Calculated properties

## GaSb (space group No. 216), hydrogen interstitial at the Ga-core 30-degree Shockley partial, Burgers vector 1/6⟨112⟩, line along ⟨110⟩, glide plane (111), core structure: glide set, with its core atoms paired along the line, one defect per 17.3 Å of line
r²SCAN results
shortest bond length of H at the dislocation core in the +1 charge state: 1.73 Å
q_Löwdin(H) at the dislocation core, defect charge q = +1: -0.12 e
distance r from the core center, most stable site, charge state +1: 0.6 Å
Voronoi excess volume, before segregation, of its most favourable core site at charge +1: -1.3 %